First-principles data

At the r²SCAN+rVV10 level, Fm-3m Rh(111) on Fd-3m LaNi2(111) shows a shortest interatomic distance across the interface of 2.56 angstrom and a junction contact potential of 1.91 eV.

At the r²SCAN+rVV10 with HSE06 band edges level, the SiO2(001) [P41212]/Y2Ti2O7(100) heterojunction shows a band offset VBM(SiO2) − VBM(Y2Ti2O7) of 0.678 eV and a band offset CBM(SiO2) − CBM(Y2Ti2O7) of 3.73 eV.